| Compound | Functional | Remark | Segregation energy from its most stable site in bulk Au (negative if bound) [eV] |
|---|---|---|---|
| Cl diffusion within the Σ5 symmetric tilt grain boundary with (210) boundary plane and [001] tilt axis in fcc Au | r²SCAN | this method missed its lab check | -0.68 |